LaNiIn4 (Cmcm, No. 63)
functional: DFT (r2SCAN)
ρ_calc: 7.91 g/cm^3
energy above the lowest-energy combination of other phases: -26 meV per atom
cohesive energy: 3.52 eV per atom
DOS(EF): 0.37 per eV per atom

LiNiRuO4 (C2, No. 5)
functional: r2SCAN+U
ρ_calc: 5.27 g/cm^3

LiErO2 (I41/amd, No. 141)
functional: DFT (r2SCAN)
ρ_calc: 6.98 g/cm^3
energy above the lowest-energy combination of other phases: 16 meV per atom

CoMoTeO6 (P21212, No. 18)
functional: r2SCAN+rVV10
ρ_calc: 5.40 g/cm^3
energy above the lowest-energy combination of other phases: 34 meV per atom
cohesive energy: 4.99 eV per atom

AgInSe2 (Ibam, No. 72)
functional: r2SCAN+rVV10
ρ_calc: 6.45 g/cm^3
cohesive energy: 3.21 eV per atom
experiment: AgInSe2 (I-42d): cohesive energy 3.122 eV per atom (heat of atomization); AgInSe2 (chalcopyrite, I-42d): density 5.81 g/cm³ (X-ray)

LiAgSnF6 (P-31c, No. 163)
functional: DFT (r2SCAN)
ρ_calc: 4.85 g/cm^3
energy above the lowest-energy combination of other phases: 68 meV per atom
cohesive energy: 3.90 eV per atom

PI3·H2O (Cm)
functional: r2SCAN+D4
ρ_calc: 3.80 g/cm^3

Bi2AlS2Br5 (P-1, No. 2)
functional: r2SCAN+D4
ρ_calc: 4.50 g/cm^3
energy above the lowest-energy combination of other phases: 43 meV per atom

Cu2TlSb2 (I4/mmm, No. 139)
functional: DFT (r2SCAN)
ρ_calc: 8.30 g/cm^3
energy above the lowest-energy combination of other phases: 57 meV per atom
cohesive energy: 2.94 eV per atom
DOS(EF): 0.30 per eV per atom

MgBi (R-3m, No. 166)
functional: r2SCAN+rVV10
ρ_calc: 6.84 g/cm^3
cohesive energy: 2.39 eV per atom
DOS(EF): 0.015 per eV per atom

IrO(OH) (R3m, No. 160)
functional: r2SCAN+rVV10
ρ_calc: 9.95 g/cm^3
energy above the lowest-energy combination of other phases: 160 meV per atom
cohesive energy: 4.70 eV per atom

ThOsSi3 (I4mm)
functional: DFT (r2SCAN)
ρ_calc: 9.39 g/cm^3
cohesive energy: 6.30 eV per atom
DOS(EF): 0.293 per eV per atom

CsPtBi (P21/m, No. 11), NSP calculation
functional: DFT (r2SCAN)
ρ_calc: 8.13 g/cm^3
cohesive energy: 3.27 eV per atom
DOS(EF): 0.21 per eV per atom

Li2MoReAl2 (P4/nmm, No. 129)
functional: DFT (r2SCAN)
ρ_calc: 5.93 g/cm^3
energy above the lowest-energy combination of other phases: 32 meV per atom
cohesive energy: 4.12 eV per atom
DOS(EF): 0.40 per eV per atom

Tl2CuBeF6 (C2/c, No. 15)
functional: DFT (r2SCAN)
ρ_calc: 6.32 g/cm^3
cohesive energy: 4.11 eV per atom

SrFeO3 (R-3m, No. 166)
functional: DFT (r2SCAN)
ρ_calc: 5.52 g/cm^3
energy above the lowest-energy combination of other phases: 24 meV per atom
cohesive energy: 5.25 eV per atom
DOS(EF): 0.20 per eV per atom
experiment: SrFeO3 (perovskite, Pm-3m): density 5.488 g/cm³ (from unit-cell volume)

NaSr2ScSe4 (Cmmm)
functional: DFT (r2SCAN)
ρ_calc: 4.21 g/cm^3
cohesive energy: 4.39 eV per atom

LaPTe (P21/m, No. 11)
functional: DFT (r2SCAN)
ρ_calc: 5.75 g/cm^3
energy above the lowest-energy combination of other phases: 27 meV per atom
cohesive energy: 4.65 eV per atom

Cs2TiS4 (Cmcm, No. 63)
functional: r2SCAN+rVV10
ρ_calc: 3.65 g/cm^3
energy above the lowest-energy combination of other phases: 62 meV per atom
cohesive energy: 4.06 eV per atom

CrAu (P4/mmm, No. 123)
functional: DFT (PBE)
ρ_calc: 12.83 g/cm^3
energy above the lowest-energy combination of other phases: 51 meV per atom
cohesive energy: 3.53 eV per atom
DOS(EF): 0.27 per eV per atom

Cs2Te (P42/mnm, No. 136)
functional: DFT (PBE)
ρ_calc: 2.94 g/cm^3
energy above the lowest-energy combination of other phases: 93 meV per atom
cohesive energy: 2.23 eV per atom
experiment: Cs2Te (Pnma): density 4.3 g/cm³ (pycnometric)

Dy2O2S (P-3m1, No. 164)
functional: r2SCAN+rVV10
ρ_calc: 7.99 g/cm^3
energy above the lowest-energy combination of other phases: -122 meV per atom
experiment: density 7.88 g/cm³ (X-ray)

BiO2 (C2/c, No. 15)
functional: r2SCAN+rVV10
ρ_calc: 9.54 g/cm^3
energy above the lowest-energy combination of other phases: -13 meV per atom
cohesive energy: 3.92 eV per atom

Cs2PdBr4 (Cmce, No. 64), NSP calculation
functional: r2SCAN+rVV10
ρ_calc: 4.59 g/cm^3
cohesive energy: 3.09 eV per atom